DFT results

RbSn3Sb3 (space group Cmc2_1)
functional: hybrid DFT (HSE06)
energy of formation: -0.20 eV per atom